1. monoclinic Ge5Si (P21), neutral Ge-site vacancy (site 4 of 5), 24-atom cell, Si-rich growth conditions: LAK (remark: doubtful: it includes the strain energy of another functional's geometry) E_f 2.6 eV
2. tetragonal AlTa2W (P4/mmm), neutral Al-site vacancy, 32-atom cell, chemical potentials of the pure elements: LDA (remark: doubtful: it includes the strain energy of another functional's geometry) E_f 3.2 eV
3. orthorhombic Ge3Zr5 (Fmmm), neutral Zr-site vacancy (site 1 of 3), 32-atom cell, Ge-rich growth conditions: optPBE-vdW (remark: doubtful: it includes the strain energy of another functional's geometry) E_f 1.0 eV
4. tetragonal Pd3Sc2Zr (P4/mmm), neutral interstitial B atom, 24-atom cell, chemical potentials of the pure elements: MACE-MPA-0 (machine-learned potential) E_f 0.0 eV
5. rhombohedral Au3Ni8Sc (R3m), neutral Au-site vacancy (next to 1 Au, 12 Ni and 3 Sc), 36-atom cell, chemical potentials of the pure elements: vdW-DF2 (remark: doubtful: it includes the strain energy of another functional's geometry) E_f 0.5 eV
6. rhombohedral LiO6Sr3Ta (R-3c), neutral Ta-on-Li antisite defect, 44-atom cell, chemical potentials of the pure elements: MACE-MPA-0 (machine-learned potential) E_f 4.1 eV
7. monoclinic Cu7Ni (P2/m), neutral Cu-site vacancy (site 4 of 5), 32-atom cell, Ni-rich growth conditions: PBEsol E_f 1.3 eV
8. tetragonal AlMg3Pd12 (P4/mmm), neutral Pd-site vacancy (site 2 of 5), 32-atom cell, chemical potentials of the pure elements: r²SCAN+SOC (remark: doubtful: it includes the strain energy of another functional's geometry) E_f 1.0 eV